Simulation summary

When Rb2TeCl4I2 (I4/m) is calculated with HSE06, the formation enthalpy is -1.18 eV per atom. We ran PBEsol on pyrite-type SiN₂ (-1.2% axial strain in the [001] direction) and found that its strain energy per atom is 2.483 meV atom⁻¹ and its uniaxial tensile stress (negative in compression) is -9.004 GPa. We ran vdW-DF2 on WTi₂C₂ (P4/mbm, No. 127) and found that its mean density of states in a window of roughly ±0.2 eV centred on EF is 0.293 states/eV per atom. We ran PET-OMAD-S+D3(BJ) (machine-learned potential) on SbS2 (C2/m) and found that its volume per atom is 22.4 Å3/atom. When HIrS₂ (Pmn2₁, No. 31) is calculated with HSE06+D3(BJ), the calculated E_gap is 1.78 eV. We ran MACE-MPA-0 (machine-learned potential) on Cr₂B₃ (Cmcm, No. 63) and found that its bulk modulus B is 306 GPa. We ran HSE06+D3 on Br3F (Cmc21) (at 6 GPa) and found that its largest Br–ligand distance in the first coordination shell is 2.621 Å and its relative change in volume ΔV/V0 is -30.01 %. We ran MACE-MPA-0+D3(BJ) (machine-learned potential) on TlSeS (P21/c) and found that its volume per atom is 28.3 Å3/atom. When InAlAg₂STe₃ (P1, No. 1) is calculated with HSE06, the calculated smallest direct gap is 1.585 eV and the orientationally averaged effective hole mass (harmonic average) is 0.323 mₑ. When ZrCdCu₂Te₄ (Aem2, No. 39) is calculated with r²SCAN (remark: doubtful: the cell is unstable against strain in DFT), the bulk modulus B is 46 GPa. When WMg₃N₄ (I4̄2m, No. 121) is calculated with MACE-MPA-0 (machine-learned potential), the bulk modulus B is 126 GPa. We ran PET-OMat-S (machine-learned potential) on Ru₂YP₂ (P4/nmm, No. 129) and found that its bulk modulus B is 169 GPa. We ran HSE06 on Pt₂RhNiMg₄Sb₄ (I222, No. 23) and found that its mean density of states in a window of roughly ±0.4 eV centred on EF is 0.377 states/eV per atom. We ran PBE+U on NiAg₂LiO₃ (P1, No. 1) and found that its formation enthalpy is -0.82 eV per atom. We ran LAK on GaScYN₃ (Imm2, No. 44) (at a pressure of 2.5 GPa) and found that its calculated smallest direct gap is 2.253 eV. When Ga₂CuTe₄ (Aem2, No. 39) is calculated with r²SCAN+rVV10, the volume per atom is 28.7 Å3/atom. We ran PET-OMAD-S+D3(BJ) (machine-learned potential) on Ag₂I₄BrCl (Pm, No. 6) and found that its isotropic shear modulus μ (Hill approximation) is 6.57 GPa, its aggregate Young's modulus Y (VRH) is 17.63 GPa, its Hill-averaged Poisson ratio is 0.343, its polycrystalline longitudinal sound velocity is 2.191 km/s, its S-wave velocity of the polycrystalline material is 1.072 km/s and its ΘD (elastic) is 114.8 K. When calcium titanate (I4/m, No. 87) (lattice parameters set to PbTiO₃ values) is calculated with r²SCAN, the ⟨dNN⟩ is 1.920 Å and the mean bond length between the Ca site and its 5 nearest neighbours is 2.357 Å. When Al₃CuNiPdZr₃ (P6̄, No. 174) is calculated with PBEsol, the frequency of the lowest Γ-point optical mode (negative values denote imaginary frequencies) is 128.9 cm⁻¹. When CuPd₃Pt₂ (P4/mmm, No. 123) is calculated with r²SCAN+D3(BJ)-ATM, the mean density of states in a window of roughly ±0.2 eV centred on EF is 1.416 states/eV per atom. When SiS2 (P6322) is calculated with rVV10, the calculated E_gap is 1.22 eV. When PdCo₅ (P4/mmm, No. 123) (under biaxial strain of +3% in the (110) plane) is calculated with SCAN, the mean density of states in a window of roughly ±0.2 eV centred on EF is 0.687 states/eV per atom, the degree of spin polarisation around EF is -57.56 % and the max. atomic spin moment ms is 1.967 Bohr magnetons. When In₂CuCe (Cmcm, No. 63) (lattice parameters set to CePdIn₂ values) is calculated with PBEsol, the magnetic moment per atom is 0.23 Bohr magnetons per atom. We ran PBEsol+D3(BJ) on sodium hydride (Fm3̄m, No. 225) and found that its calculated smallest direct gap is 4.661 eV. When ScRbSSe (R3m, No. 160) is calculated with DD-PBE0, the calculated smallest direct gap is 3.332 eV. We ran HSE06+D3 on C9Cl5N (P-1) and found that its volume per atom is 18.4 Å3/atom. We ran HSE12s on Co₂Pt₅Zr (I4/mmm, No. 139) (ferromagnetic (001) planes stacked antiferromagnetically) and found that its calculated E_gap is 0.00 eV. We ran PBEsol on Rb2PbS2 (Ibam) and found that its volume per atom is 35.2 Å3/atom. When Zn₂Ag₄Si₂SeSTe₆ (P1, No. 1) is calculated with MACE-MPA-0 (machine-learned potential), the frequency of the lowest Γ-point optical mode (negative values denote imaginary frequencies) is 25.37 cm⁻¹. When ZrTiO4 (I41md) is calculated with LDA+U, the electron effective mass m* is 1.05 mₑ. We ran HSE06 on TaW₂ZrSi₄ (C2/m, No. 12) and found that its mean density of states in a window of roughly ±0.2 eV centred on EF is 0.406 states/eV per atom. When Hf₂KCl₆ (P3̄1m, No. 162) is calculated with PBEsol, the formation enthalpy is -1.63 eV per atom.